Mo3Pd2 in I4/mmm, no. 139
functional: r2SCAN
ΔEf: 0.04 eV atom⁻¹

Sr7Cu16ZnO24 in P1
functional: r2SCAN
ΔEf: -1.45 eV atom⁻¹